DFT results

Task: estimate the HSE06 result for a 2D form of Ga6Te5Se (remark: doubtful).
Answer: electron affinity (EA) 3.33 eV

Q: What does WC give for the (100) surface of AgSbS2 (space group P4mm) (8.2 Å film)?
A: The electron affinity (EA) is 4.54 eV.

Q: What does PBEsol give for the (100) monoclinic Zn4CdMgO6 surface (space group C2/m) (19.5 Å thin film)?
A: The electron affinity (EA) is 4.74 eV.

Q: What does LDA give for the (100) tetragonal VAg2KO4 surface (space group I-42m) (14.5 Å thin film)?
A: The electron affinity (EA) is 4.54 eV.

Q: What does r2SCAN+rVV10 give for the (11-20) surface of KHS (space group R3m) (7.4 Å film)?
A: The electron affinity (EA) is 1.43 eV.

Q: What does HSE06 give for a (110)-cut slab of Rb2TeO2F4 (~10 Å thick ({10-10} of the parent hexagonal lattice), outermost Rb replaced by Tl)?
A: The electron affinity (EA) is 2.81 eV.

Task: estimate the LDA result for the (11-20) rhombohedral ordered Ga0.75Al0.25P0.5Sb0.5 surface (space group R3m) (10.2 Å thin film).
Answer: electron affinity (EA) 4.43 eV

Task: estimate the r2SCAN result for the (010) monoclinic Cd2BaCs2O4 surface (space group C2/m) (5.9 Å thin film).
Answer: electron affinity (EA) 1.59 eV